Task: estimate the r2SCAN result for a (11-20)-oriented rhombohedral HfZr<sub>2</sub>NbN<sub>4</sub> surface (#166) (6.4 Å film).
Answer: work function Φ 3.05 eV

Q: What does r2SCAN give for a neutral C vacancy in KAg3CdC6N6 (P312) (34-atom cell) (remark: doubtful: it relaxed to a cell whose proportions differ from the given one's by over 8%)?
A: The net spin magnetic moment per cell is 2 μB and the largest local spin magnetic moment μ<sub>spin</sub> is 1.562 μB.

Task: estimate the PBEsol result for a S-for-N substitution (next to 3 V and 3 Zr) in rhombohedral Zr<sub>2</sub>Ti<sub>2</sub>VN<sub>5</sub> (#160) (1 in 20).
Answer: electronic DOS in a window of about ±0.4 eV centered on the Fermi energy 0.418 states/eV per atom

Task: estimate the r2SCAN+SOC result for the (100) surface of MgAl2GeN4 (I-42m) (9.0 Å film) (remark: doubtful: it includes the strain energy of another functional's geometry).
Answer: specific surface energy 3.83 J/m^2

In experiments on SiO2 (quartz, P3121), the band gap is 9.0 eV (approximate).
Task: estimate the SOGGA11-X result for monoclinic SiO<sub>2</sub> (#4).
Answer: calculated widest DOS gap near the Fermi level E<sub>F</sub> 9.570 eV and calculated electronic gap between occupied and empty levels 9.570 eV

Q: What does HISS give for a (110)-oriented tetragonal AgAlO<sub>2</sub> surface (#122) (10.5 Å film)?
A: The conduction band minimum below the vacuum level is 4.05 eV.

Q: What does r2SCAN+rVV10 give for a neutral missing Cr atom in triclinic CrGe<sub>2</sub>F<sub>6</sub> (#2) (36-atom cell)?
A: The average outward displacement of the defect's nearest neighbors is 0.333 Å and the largest displacement of a host atom is 1.102 Å.

Task: estimate the HSEsol result for monoclinic Ni<sub>5</sub>Pt<sub>3</sub>Pd<sub>6</sub>Al<sub>2</sub> (#5) (remark: doubtful).
Answer: magnetic moment 0.34 Bohr magnetons per atom

Q: What does sX-LDA give for a neutral missing N atom in cubic K<sub>2</sub>NaCoN<sub>6</sub>O<sub>12</sub> (#202) (44-atom cell)?
A: The calculated widest DOS gap near the Fermi level E<sub>F</sub> is 3.013 eV, the calculated electronic gap between occupied and empty levels is 3.013 eV, the net spin magnetic moment per cell is 1 μB and the largest local spin magnetic moment μ<sub>spin</sub> is 0.598 μB.

Task: estimate the r2SCAN result for tetragonal Hf<sub>4</sub>SiP (#124).
Answer: E<sub>f</sub> -0.93 eV atom⁻¹

Q: What does HSE06 give for a neutral missing Ag atom (next to 7 Ag, 2 Au and 3 Pd) in monoclinic PdAuAg<sub>4</sub> (#12) (36-atom cell, from the pure elements) (remark: doubtful: it includes the strain energy of another functional's geometry)?
A: The defect formation enthalpy ΔH<sub>f</sub> is 0.87 eV.

Task: estimate the r2SCAN result for Si substituting for Ga (next to 4 Sb) in In2Ga2PSb3 (Amm2) (1 in 8).
Answer: a-axis lattice constant 4.376 Å, b lattice parameter 8.757 Å, lattice parameter c 12.38 Å, avg. dopant–NN distance (4 neighbors) 2.595 Å and change in average atomic volume 0.260 %

Q: What does PBEsol give for monoclinic Ca<sub>2</sub>MgTl<sub>4</sub>Al<sub>2</sub> (#12) (remark: doubtful: the cell and its end members may not have kept one structure)?
A: The mixing energy relative to Ca<sub>3</sub>Tl<sub>4</sub>Al<sub>2</sub> and Mg<sub>3</sub>Tl<sub>4</sub>Al<sub>2</sub> in the C2/m structure is -11.86 meV atom⁻¹.

Task: estimate the PBEsol result for Gd2CCl (R-3m).
Answer: atomic volume 19.2 Å^3/atom

Q: What does PBEsol give for the (100) surface of CsCuCoS2 (I-4m2) (7.7 Å film)?
A: The electronic DOS in a window of about ±0.2 eV centered on the Fermi energy is 0.653 states/eV per atom and the largest local spin magnetic moment μ<sub>spin</sub> is 1.871 μB.

Q: What does HSE06 give for the (100) surface of W2IrRh (I4/mmm) (3.9 Å film) (remark: doubtful)?
A: The work function Φ is 4.52 eV.